DFT results

| Formula | System | Method | Remark | Harmonic normal-mode frequency [cm⁻¹] |
|---|---|---|---|---|
| hydroxylated α-cristobalite SiO₂(101) (single silanols, 4.9 OH/nm²) | band of the bend of OH bonded to Si (one mode per cell) at the reacting site after the step O-H* + Ir(EtCp)(cod) → O-Ir(cod)* + EtCpH (cod = 1,5-cyclooctadiene), 1.6 nm² cell | r²SCAN+rVV10 | such values missed their lab check in r2SCAN+rVV10; the product may have lower forms | 1050 |